{"formula": "(20-1) Cr4As3 surface", "sg": "Cm", "case": "top layer half a layer of Cr, then CrAs", "xc": "r2SCAN", "work function [eV]": 4.28}
{"formula": "(001) Pd5Ge surface", "sg": "C2/m", "case": "top layer 2 Pd, then Pd", "xc": "r2SCAN", "work function [eV]": 4.51}
{"formula": "(110) Ba2Ru3O9 surface", "sg": "I23", "case": "top layer O, then Ru", "xc": "r2SCAN", "work function [eV]": 4.19}
{"formula": "nickel monophosphide (NiP)", "sg": "Cmc21", "case": "(001) slab, top layer half a layer of P, then P", "xc": "r2SCAN", "work function [eV]": 5.27}
{"formula": "(1-11) Magnéli phase V9O17 surface", "case": "top layer O (out of VO3), then V (out of V2O), O, half a layer of O, O, VO (out of VO3) and V", "xc": "r2SCAN", "work function [eV]": 5.12}
{"formula": "(211) skutterudite LaRu4Sb12 surface", "case": "top layer Sb, then LaRu2", "xc": "r2SCAN", "work function [eV]": 4.06}
{"formula": "Zr5C4O", "sg": "R-3m", "case": "(10-11) surface, ending in Zr over O and C", "xc": "r2SCAN", "work function [eV]": 3.68}
{"formula": "Cr5Si3B", "sg": "P63/mcm", "case": "(0001) surface, ending in Cr3Si3 over Cr2B", "xc": "r2SCAN", "work function [eV]": 4.71}
{"formula": "Mn2TaAl", "sg": "Fm-3m", "case": "(111) surface, ending in Mn over Al", "xc": "r2SCAN", "work function [eV]": 3.24}
{"formula": "(110) BiInO4 surface", "sg": "P2/c", "case": "top layer 2 O, then BiIn", "xc": "r2SCAN", "work function [eV]": 6.86}
{"formula": "(100) Cu3Sn(PO4)4 surface", "sg": "Pm", "case": "top layer 3 O, then Cu", "xc": "r2SCAN", "work function [eV]": 7.85}
{"formula": "(10-10) NiPt2O6 surface", "sg": "P-31m", "case": "top layer half a layer of NiO2, then PtO2", "xc": "r2SCAN", "work function [eV]": 6.26}
{"formula": "(111) TiFe4Sn surface", "sg": "F-43m", "case": "top layer half a layer of Sn, then 3 Fe", "xc": "r2SCAN", "work function [eV]": 4.74}
{"formula": "Sr2YbReO6", "sg": "Fm-3m", "case": "(311) surface, ending in O (out of SrO2) over Re", "xc": "r2SCAN", "work function [eV]": 3.55}
{"formula": "Ti3NbO8", "sg": "P2/m", "case": "(001) surface, ending in O over Nb", "xc": "r²SCAN+U", "work function [eV]": 4.49}
{"formula": "(0001) Y2NS surface", "sg": "R-3m", "case": "top layer half a layer of S, then Y", "xc": "r2SCAN", "work function [eV]": 4.82}